First-principles data

## K5AuCl4 (#12)
r²SCAN results
lattice constant a: 14.98 Å
lattice constant b: 4.481 Å
lattice constant c: 11.07 Å

## Sr3PbTe4 (P4/mmm), (110) surface, 16.4 Å film
vdW-DF2 results
calculated band gap: 1.39 eV